Computed values

Calculations on TaWSi (P-62m, no. 189) with r2SCAN yield a ΔE_f of -0.4 eV/atom.